{"formula": "Cs2RbI3", "sg": "I4/mmm", "case": "+3% uniaxial strain along [001]", "xc": "MACE-MPA-0+D3(BJ) (machine-learned potential)", "remark": "without LO-TO splitting", "highest zone-center phonon [cm⁻¹]": 81}
{"formula": "cubic caesium antimonide", "case": "+2.4% uniaxial deformation along [110], cell otherwise fixed", "xc": "RPBE", "remark": "doubtful", "hole mass (harmonic mean over directions) [m_e]": 0.778}